Crystal & Case & Theory & Remark & Net Ir growth per cycle (300 °C) [atoms/nm²] & Net Ir growth per cycle (400 °C) [atoms/nm²] \\
\hline
thermal ALD of Ir on Ir(100) from Ir(C2H4)2Cp, then H2 & doses: 10 Pa for 2 s then 100 Pa for 10 s, with 5 s purges & a mean-field microkinetic model on optB88-vdW//rev-vdW-DF2 (worse than guessing on published processes) & this model missed its lab check; the model has no sink for the precursor's carbon, so any that stays limits growth; self-limited growth & 0.70 & 0.84 \\